InSb, (110) surface slab, ~8 Å thick, outermost Sb replaced by P / hybrid DFT (HSE06) (remark: doubtful: this k-mesh is coarse for a metal) / work function Φ: 5.00 eV
RuCoCu2 (P4/mmm, tetragonal), (110) facet, 3.5 Å thick film / hybrid DFT (HSE06) / work function Φ: 4.73 eV
Ta4Pd (Fmmm, orthorhombic), (001) facet, 11.1 Å thick film / DFT (r2SCAN) / work function Φ: 4.98 eV
Pt, (10-10) surface slab, ~10 Å thick, outermost Pt replaced by Rh / mBEEF / work function Φ: 5.11 eV
ScZrRuGa (P4mm, tetragonal), (110) facet, 11.5 Å thick film / vdW-DF-cx / work function Φ: 4.23 eV
B5PAs3Sb (R3m, rhombohedral), (11-20) facet, 5.1 Å thick film / DFT (LDA) / work function Φ: 5.58 eV
Ni6In2SnSb (P-6m2, hexagonal), (11-20) facet, 8.3 Å thick film / hybrid DFT (HSE06) / work function Φ: 4.62 eV
Mg5Rh6Bi (Cmmm, orthorhombic), (010) facet, 19.8 Å thick film / hybrid DFT (HSE06) / work function Φ: 4.23 eV